Calculated properties

1. CuAuCl2 (space group C2/c, #15): optB86b-vdW theoretical density 6.09 g cm⁻³, energy relative to competing phases 98 meV per atom
2. elpasolite K2LiAlF6: r²SCAN theoretical density 3.15 g cm⁻³, energy relative to competing phases -34 meV per atom, cohesive energy (E_coh) 4.71 eV/atom [experiment: K2LiAlF6 (high-temperature form, P3m1): density = 2.998 g/cm³ (single crystal, X-ray density, X-ray diffraction)]
3. Rh2Ga9 (space group Pc, #7): r²SCAN theoretical density 7.72 g cm⁻³, energy relative to competing phases 5 meV per atom, cohesive energy (E_coh) 3.65 eV/atom, DOS at the Fermi level 0.22 per eV per atom
4. MgZr2ON2 (space group I4/mmm, #139): GGA-PBE theoretical density 6.00 g cm⁻³, energy relative to competing phases 109 meV per atom, cohesive energy (E_coh) 6.54 eV/atom, DOS at the Fermi level 0.17 per eV per atom
5. Hg2S3O10 (space group P2/c, #13): r²SCAN theoretical density 4.58 g cm⁻³, energy relative to competing phases 23 meV per atom, cohesive energy (E_coh) 3.64 eV/atom
6. Chevrel-phase Mo3Te4: r²SCAN+rVV10 theoretical density 7.40 g cm⁻³, energy relative to competing phases -29 meV per atom, cohesive energy (E_coh) 4.29 eV/atom, DOS at the Fermi level 0.37 per eV per atom
7. TiMoRe (space group P-3m1, #164): GGA-PBEsol theoretical density 12.27 g cm⁻³, DOS at the Fermi level 0.53 per eV per atom
8. BaIrN (space group P4/mmm, #123): r²SCAN+D3 theoretical density 8.94 g cm⁻³, energy relative to competing phases -147 meV per atom, DOS at the Fermi level 0.29 per eV per atom
9. NaCd3 (space group Pm-3m, #221): GGA-PBE theoretical density 6.24 g cm⁻³, energy relative to competing phases 34 meV per atom, cohesive energy (E_coh) 0.90 eV/atom, DOS at the Fermi level 0.38 per eV per atom
10. antiperovskite Ce3AlN: r²SCAN+rVV10 theoretical density 6.60 g cm⁻³, energy relative to competing phases -11 meV per atom, cohesive energy (E_coh) 5.19 eV/atom, DOS at the Fermi level 1.08 per eV per atom
11. LiInSb (space group F-43m, #216): LDA theoretical density 5.16 g cm⁻³, DOS at the Fermi level 0.85 per eV per atom
12. hafnium carbodiimide (Hf(CN2)2) (space group Pnnm, #58): r²SCAN+rVV10 theoretical density 4.18 g cm⁻³, energy relative to competing phases 88 meV per atom, cohesive energy (E_coh) 6.50 eV/atom
13. ThIn (space group Pbcm, #57): r²SCAN theoretical density 10.05 g cm⁻³, energy relative to competing phases 61 meV per atom, cohesive energy (E_coh) 4.53 eV/atom, DOS at the Fermi level 1.06 per eV per atom
14. Mg2Hf (space group I4/mmm): r²SCAN theoretical density 5.80 g cm⁻³, cohesive energy (E_coh) 3.18 eV/atom
15. V-phase Sc2AlSi2: r²SCAN theoretical density 3.32 g cm⁻³, energy relative to competing phases -25 meV per atom, cohesive energy (E_coh) 4.94 eV/atom, DOS at the Fermi level 0.31 per eV per atom
16. PbNbS2 (space group P-6m2, #187): r²SCAN theoretical density 7.03 g cm⁻³, energy relative to competing phases 27 meV per atom, cohesive energy (E_coh) 4.81 eV/atom, DOS at the Fermi level 0.32 per eV per atom